Crystal & Symmetry & Case & Functional & Remark & Result \\
\hline
Ni-for-Se substitution in a freestanding 1T-phase PtSe2 monolayer & - & - & r2SCAN+rVV10 & an unsure charge correction; such values missed their lab check & transition level above valence band (-1/-2) 2.28 eV; transition level below conduction band (-1/-2) -0.71 eV; transition level relative to the vacuum level (-1/-2) -3.67 eV \\
monoclinic ZrO2 & - & interstitial titanium atom & G0W0 from r2SCAN + r2SCAN relaxation energies & a lower state may be missing; less sure for a partly filled d or f shell; a charge may not be stable; the host's gap may be too narrow; not converged with the cell's size; not checked against measurements & transition level above valence band (+1/0) 4.54 eV; transition level above valence band (0/-1) 4.75 eV; transition level above valence band (-1/-2) 5.15 eV \\
YAG (Y3Al5O12) & Ia-3d & tantalum-for-yttrium substitution & r2SCAN with HSE06 band edges & spin-orbit coupling matters here, and is left out; less sure for a partly filled d or f shell; the carriers may be the host's own; a charge may not be stable; the host's gap may be too narrow & transition level above valence band (0/-1) 6.08 eV; transition level below conduction band (0/-1) 0.17 eV \\
F_Se defect in a free-standing GaSe monolayer & - & - & r2SCAN+rVV10 & such values missed their lab check & transition level above valence band (+1/0) 1.22 eV; transition level below conduction band (+1/0) 1.37 eV; transition level relative to the vacuum level (+1/0) -4.86 eV; transition level above valence band (0/-1) 1.65 eV; transition level below conduction band (0/-1) 0.94 eV; transition level relative to the vacuum level (0/-1) -4.43 eV \\
wurtzite GaN & P6_3mc & rhodium-for-gallium substitution, most favourable atomic arrangement for each defect charge & DFT (r2SCAN) & not checked against measurements & transition level above valence band (0/-1) 1.66 eV; pressure coefficient of the transition level's height above the valence band (0/-1) 12 meV/GPa; pressure coefficient of the transition level's depth below the conduction band (0/-1) 24 meV/GPa \\
Ge-I & - & interstitial carbon atom, total magnetic moment 0 μB for q = 0 and 1 μB for q = -1 & DFT (r2SCAN) & the spin is unsure; this method missed its lab check & transition level above valence band (0/-1) 0.34 eV; transition level below conduction band (0/-1) 0.11 eV \\
an extra Ba atom in fluorosilicate glass (SiOF) with 7% F & - & mean over cells' lowest sites & r2SCAN+rVV10 on r2SCAN geometries & not checked against measurements; the glass is a bond-switching model & transition level above valence band (+2/0) 4.19 eV \\
2H-WSe2 & - & barium-for-tungsten substitution & r2SCAN+rVV10 with HSE06 band edges & not converged with the cell's size; a charge may not be stable & transition level above valence band (+1/0) 0.04 eV; transition level below conduction band (+1/0) 1.46 eV \\
monoclinic HfO2 & P21/c & Ti on Hf's site, net spin 1 μB at charge -1 and 2 μB at charge -2 & hybrid DFT (HSE06) & - & transition level above valence band (-1/-2) 5.32 eV; transition level below conduction band (-1/-2) 0.40 eV \\
ScAl7N8 & Cm & silver-for-scandium substitution, ordered phase of the alloy & r2SCAN with HSE06 band edges & less sure for a partly filled d or f shell; the host's gap may be too narrow & transition level above valence band (+1/0) 1.53 eV; transition level below conduction band (+1/0) 3.81 eV \\
diamond cubic Si & - & complex of aluminum on a lattice site and aluminum on a lattice site, most favourable atomic arrangement for each defect charge & DD-r2SCAN & the pair may not be bound & transition level above valence band (-1/-2) 1.04 eV; pressure coefficient of the transition level's height above the valence band (-1/-2) -2 meV/GPa; pressure coefficient of the transition level's depth below the conduction band (-1/-2) -15 meV/GPa \\
freestanding monolayer 2H-MoS2 with NH3 at the S site & - & - & r2SCAN+rVV10 & such values missed their lab check & transition level above valence band (+2/+1) -0.65 eV; transition level below conduction band (+2/+1) 2.42 eV; transition level relative to the vacuum level (+2/+1) -6.81 eV \\
CuAu-ordered GaAlAs2 & P-4m2 & Pb on Al's site, an ordered alloy & G0W0 from r2SCAN + r2SCAN relaxation energies & spin-orbit coupling matters here, and is left out; a charge may not be stable; not converged with the cell's size; not checked against measurements & transition level above valence band (0/-1) 1.91 eV \\
In4AsP3 & P-43m & interstitial aluminum atom, ordered phase of the alloy & hybrid DFT (HSE06) & a lower state may be missing; this method missed its lab check & transition level above valence band (+3/+2) 0.70 eV; transition level below conduction band (+3/+2) 0.45 eV; transition level above valence band (+2/+1) 1.04 eV; transition level below conduction band (+2/+1) 0.10 eV \\
OH group replacing one S atom in a suspended 1T-ZrS2 monolayer & - & - & rev-vdW-DF2 & a shallow level, mostly set by the cell's size; depends on the cell's size; such values missed their lab check & transition level above valence band (+1/0) 0.95 eV; transition level below conduction band (+1/0) 0.18 eV; transition level relative to the vacuum level (+1/0) -5.64 eV \\
zincblende GaP & F-43m & ruthenium-for-gallium substitution, total magnetic moment 2 μB for q = -1 and 3 μB for q = -2 & HISS & the spin is unsure; this method missed its lab check & transition level above valence band (-1/-2) 2.02 eV; transition level below conduction band (-1/-2) 0.53 eV \\
O_Te/V_Te complex (vacancy on the opposite side of the layer) in free-standing monolayer 2H-MoTe2 & - & - & dielectric-dependent range-separated hybrid r2SCAN & such values missed their lab check & transition level above valence band (0/-1) 1.42 eV; transition level below conduction band (0/-1) 0.48 eV; transition level relative to the vacuum level (0/-1) -3.98 eV \\
wurtzite AlN & - & antisite aluminum on the nitrogen sublattice, most favourable atomic arrangement for each defect charge & DD-r2SCAN & not checked against measurements & transition level above valence band (0/-1) 4.66 eV; pressure coefficient of the transition level's height above the valence band (0/-1) 12 meV/GPa; pressure coefficient of the transition level's depth below the conduction band (0/-1) 32 meV/GPa \\
alpha-As2Se3 & - & germanium-for-arsenic substitution, 4e site, 3-fold Se coordination, ⟨d⟩ = 2.42 Å & DD-RSH-CAM & this method missed its lab check & transition level above valence band (+1/-1) 0.91 eV; transition level below conduction band (+1/-1) 1.27 eV \\
h-BN & P6_3/mmc & ruthenium-for-boron substitution & G0W0 from r2SCAN + r2SCAN+rVV10 relaxation energies & less sure for a partly filled d or f shell; a charge may not be stable; an unsure finite-size correction; the host's gap may be too narrow; not converged with the cell's size; not checked against measurements & transition level above valence band (+2/+1) 0.37 eV; transition level above valence band (-2/-3) 5.98 eV \\
rutile SnO2 & - & nickel-for-tin substitution & hybrid DFT (HSE06) & less sure for a partly filled d or f shell; a charge may not be stable; the carriers may be the host's own; the host's gap may be too narrow; this method missed its lab check & transition level above valence band (+2/+1) 0.30 eV; transition level below conduction band (+2/+1) 2.56 eV; transition level above valence band (+1/0) 0.38 eV; transition level below conduction band (+1/0) 2.48 eV \\
3C-SiC & F-43m & interstitial palladium atom & DD-RSH-CAM & a lower state may be missing; less sure for a partly filled d or f shell; this method missed its lab check & transition level above valence band (+2/+1) 0.47 eV; transition level below conduction band (+2/+1) 1.97 eV; transition level above valence band (+1/0) 1.07 eV; transition level below conduction band (+1/0) 1.37 eV \\
corundum (Al2O3) & - & ruthenium-for-aluminum substitution, total magnetic moment 2 μB for q = +1 and 1 μB for q = 0 & hybrid DFT (HSE06) & - & transition level above valence band (+1/0) 2.71 eV; transition level below conduction band (+1/0) 5.40 eV \\
InAl7N8 & Cm & yttrium-for-indium substitution, ordered phase of the alloy & DD-RSH-CAM & - & transition level above valence band (+1/0) 0.84 eV; transition level below conduction band (+1/0) 4.38 eV \\